[r2SCAN] Ti2Nb2C3 (space group R-3m): bulk modulus = 242 GPa
[r2SCAN] LiLaO2 (space group P21/c): magnetization M = 0.00 μB/atom
[r2SCAN] Mn3Ti2Ge(10-10) slab (space group No. 194): work function Φ = 4.41 eV
[diffusion Monte Carlo on cohesion (with LDA's fixed nodes)] KTe3O6F (space group No. 148): DMC atomization energy per atom = 3.57 eV per atom